crystal  case  theory  remark  result
dissociation of adsorbed cyclo[C(CHCH$_2$)CHCH(O)CHCHCH] into cyclo[C(CCH$_2$)CHCH(O)CHCHCH]* and H* on Mo(111)  -  rev-vdW-DF2  not checked against measurements  ΔE$_r$ (each adsorbed species calculated separately) 0.07 eV
hydroxylated (101) surface of α-cristobalite SiO$_2$, 4.9 OH nm⁻², all single silanols  reaction O-SiMe2(NMe2)* + OH → O-SiMe2(OH)* + NMe2 (ligand's substitution by a radical; following O-H* + SiMe2(NMe2)2 → O-SiMe2(NMe2)* + HNMe2; the grafted Si is bonded to one O of the surface), 1.63 nm² cell  ωB97M-V//r2SCAN+rVV10  not checked against measurements  reaction energy ΔE, separated reactants → separated products -1.50 eV
surface reaction BH$_2$N(C(CH$_3$)(NCH$_3$))(CH$_3$)(ads) → Me-amd(ads) + BH$_2$(ads) on Ru(0001)  Me-amd: N,N'-dimethylacetamidinate  rev-vdW-DF2  not checked against measurements  ΔE$_r$ (each adsorbed species calculated separately) 0.61 eV
dissociation of Al(acac)Cl* into Al(acac)* and Cl* on Al/Co-terminated CoAl(110)  acac: acetylacetonate  rev-vdW-DF2  this method puts whole depositions too far uphill; the program warned about an electronic state  ΔE$_r$ (each adsorbed species calculated separately) 0.15 eV
Rh(CH$_2$CHCH$_2$)(CO)$_2$* dissociation to Rh(CH$_2$CHCH)(CO)$_2$* + H* at the (111) surface of rhodium  -  optB88-vdW//rev-vdW-DF2  this method puts whole depositions too far uphill  ΔE$_r$ (each adsorbed species calculated separately) -0.02 eV
amorphous HfO2 with 6.7 OH per nm²  reaction [C2H5S]* + Hf(NMe2)4 → NMe2* + [C2H5S]Hf(NMe2)3 (Hf(NMe2)4 = tetrakis(dimethylamido)hafnium) at a full inhibitor layer of ethanethiol (bound by EtSH + OH* → C2H5S* + H2O; 3.3 per nm²), less one molecule per cell,, 1.19 nm² cell  HSE06-D3(BJ)//r2SCAN+rVV10  not checked against measurements; in the adsorbed product the ligand only bridges to the surface; one patch of a glass that a learned potential made  adsorbed-product state energy with respect to the isolated reactants -1.13 eV
Si(001) 2×1 surface without co-adsorbates  reaction Cl* + H* → HCl(g) (recombinative desorption) at facing atoms of two dimer rows (Ge-Cl and Ge-H), 2.36 nm² cell  RPBE//r2SCAN+rVV10  not checked against measurements; a state with two lone dangling bonds may have a lower, spin-polarized form  reaction energy with products at infinite separation 0.96 eV; reaction energy with products still adsorbed 0.94 eV; energy cost of desorbing the gaseous product from the surface 0.03 eV
otherwise clean adatom-terminated Ge(111)(2×2)  reaction Cl* + H* → HCl(g) (recombinative desorption) at an adatom and the nearest rest atom (Ge-Cl and Ge-H), 1.66 nm² cell  rev-vdW-DF2//r2SCAN+rVV10  not checked against measurements  reaction energy with products at infinite separation 1.14 eV; reaction energy with products still adsorbed 0.88 eV; energy cost of desorbing the gaseous product from the surface 0.26 eV
W(110) + 3.5 F nm⁻² (terrace)  etch step *WF2 + *F → WF3(g) (the W is an adatom, and takes F from the terrace), 1.13 nm² cell  RPBE//r2SCAN+rVV10  not checked against measurements; the open-shell product is less sure  ΔE$_{rxn}$ (to separated products) 4.00 eV; desorption energy of the gaseous reaction product 3.13 eV; desorption energy of the gaseous product from its lowest adsorbed form found 4.11 eV
Cu(100) with 8.9 F per nm² on its terrace  etch step *CuF + *F → CuF2(g) (the Cu is an adatom, and takes F from the terrace), 1.01 nm² cell  r2SCAN+rVV10  not checked against measurements; the open-shell product is less sure  ΔE$_{rxn}$ (to separated products) 2.50 eV; desorption energy of the gaseous reaction product 3.09 eV
the reaction CHCN* → CH* + CN* on Si-terminated CoSi2(111)  -  optB88-vdW//rev-vdW-DF2  not checked against measurements  ΔE$_r$ (each adsorbed species calculated separately) 0.88 eV
the reaction SiHCl2* → SiHCl* + Cl* on Ru/Si-terminated CsCl-type RuSi(110)  -  rev-vdW-DF2  not checked against measurements  ΔE$_r$ (each adsorbed species calculated separately) 0.56 eV